First-principles data

formula & space group & case & theory & remark & result \\
\hline
ordered Hf$_{0.5}$Zr$_{0.5}$S$_2$ & - & neutral hafnium on the zirconium site (Hf$_\text{Zr}$) in a sheet, 36-atom supercell & DFT-PBEsol & - & electron affinity 5.3 eV \\
ZrTi2C & P63/mmc & - & PW91 & doubtful: it includes the strain energy of another functional's geometry & formation energy -0.5 eV per atom \\